Simulation summary

r2SCAN gives Ba2GeTe2S2 (P21/m) a r2SCAN gap without the coupling of 1.18 eV. r2SCAN predicts that CuMnHfS4 (Imma) has an electrons per atom (filled shells, Cu 3d) of 9.7, a band centre from the Fermi level (filled shells, Cu 3d) of -2.00 eV, an electrons per atom (filled shells, Mn 3d) of 5.3, a band centre from the Fermi level (filled shells, Mn 3d) of -3.45 eV, an electrons per atom (filled shells, Hf 5d) of 2.6 and an electrons per atom (filled shells, S 3p) of 4.8. r2SCAN predicts that Cu2TiS3 (Cc) has an electron mass (normal to the ab plane) of 1.1 m_e, an electron mass (along a) of 1.9 m_e and an electron mass (along b) of 2.3 m_e. r2SCAN predicts that Ra2Mn2OSe2F2 (I4/mmm) has a net magnetic moment of 0.00 μB per atom.